DFT results

Within DFT-PBEsol, PdTe₂ (#164) (-1% uniaxial strain along [1-100]) is found to have a density of states N(E) averaged over approximately E_F ± 0.2 eV of 0.491 states/eV per atom, a strain energy per atom of 0.508 meV per atom and a uniaxial stress (tension positive) of -0.746 GPa.
MgPtO2 (R-3m) was studied in LDA+U, where its density of states N(E) averaged over approximately E_F ± 0.2 eV equals 1.228 states/eV per atom and its avg. Fermi velocity v_F equals 1.701 10⁵ m/s.
Within DFT-PBE, S (#221) is found to have a density of states N(E) averaged over approximately E_F ± 0.2 eV of 0.466 states/eV per atom and an avg. Fermi velocity v_F of 14.67 10⁵ m/s.
Within DFT-r2SCAN, Ti₄C₃N (#166) is found to have a density of states N(E) averaged over approximately E_F ± 0.2 eV of 0.194 states/eV per atom.
ZrPdSi₂ (#31) (+2% uniaxial strain along [001]) was studied in DFT-PBEsol, where its density of states N(E) averaged over approximately E_F ± 0.2 eV equals 0.286 states/eV per atom, its strain energy per atom equals 3.715 meV per atom and its uniaxial stress (tension positive) equals 3.719 GPa.
Mn2Ni4CdSi (R-3m) was studied in optB88-vdW, where its density of states N(E) averaged over approximately E_F ± 0.2 eV equals 0.634 states/eV per atom, its spin polarization near the Fermi level equals -17.57 % and its largest local spin magnetic moment μ_spin equals 3.259 μB.
Within DFT-PBE, α-MnTe (remark: doubtful) is found to have a density of states N(E) averaged over approximately E_F ± 0.2 eV of 0.125 states/eV per atom.
Within DFT-PBEsol, CoPtCu₂ (#47) (on the lattice of CoPtNi2) is found to have a density of states N(E) averaged over approximately E_F ± 0.2 eV of 1.092 states/eV per atom, an avg. Fermi velocity v_F of 2.647 10⁵ m/s, a spin polarization near the Fermi level of -67.57 %, a largest local spin magnetic moment μ_spin of 1.678 μB, a directionally averaged bare plasma frequency of 5.803 eV and a direction-averaged resistivity scaling figure of merit (ρ_0λ) of 7.214 10⁻¹⁶ Ω m².
Hf2TiTaN4 (P2/m) was studied in DFT-PBE, where its density of states N(E) averaged over approximately E_F ± 0.2 eV equals 0.389 states/eV per atom.
An atomically thin sheet of NbSSe (+3% biaxial strain in its plane) was studied in DFT (LDA), where its density of states N(E) averaged over approximately E_F ± 0.2 eV equals 0.975 states/eV per atom.
CoAgAl (I4mm) (-0.8% uniaxial strain along [001]) was studied in DFT-PBE (remark: doubtful), where its density of states N(E) averaged over approximately E_F ± 0.2 eV equals 0.489 states/eV per atom.
Within DFT-PBE, Sc₂Ta₂Al₃ (#191) (-1% biaxial strain in the (0001) plane) is found to have a density of states N(E) averaged over approximately E_F ± 0.2 eV of 0.573 states/eV per atom.
Fe (#225) was studied in WC+SOC (remark: doubtful), where its density of states N(E) averaged over approximately E_F ± 0.2 eV equals 1.599 states/eV per atom and its avg. Fermi velocity v_F equals 3.762 10⁵ m/s.
TiNbWN₃ (#44) was studied in DFT (LDA), where its density of states N(E) averaged over approximately E_F ± 0.2 eV equals 0.499 states/eV per atom.
Within DFT-PBE, MnP-type NiSi (Pnma) (+4.5% shear strain between [010] and [100]) is found to have a density of states N(E) averaged over approximately E_F ± 0.2 eV of 0.266 states/eV per atom.
Within DFT (LDA), Sn₂Ge₂Se₃Te₃ (#8) is found to have a density of states N(E) averaged over approximately E_F ± 0.2 eV of 0.397 states/eV per atom.